Computed values

Task: estimate the r2SCAN result for a neutral vacant N site in Tb4Gd3CaN8 (Cmmm) (remark: 4f moments left out).
Answer: total magnetic moment difference (cell with one vacancy minus perfect cell) 2.89 μ_B